We ran r2SCAN on PdCo3Si8 (palladium cobalt silicide) (Cmmm) and found that its mean density of states in a window of roughly ±0.4 eV centred on E_F is 0.244 states/eV per atom.